Computed values

| compound | space group | case | functional | density of states N(E) averaged over approximately EF ± 0.2 eV [states/eV per atom] |
|---|---|---|---|---|
| Mo-Zn compound Mo2Zn | - | (10-10) thin film, approx. thickness: 12 Å, orientation: {211} (parent cubic basis) | WC | 0.755 |
| Zr-Ta-Ru compound ZrTaRu | I4mm | (100) surface plane, 11.1 Å slab | r2SCAN+SOC | 0.670 |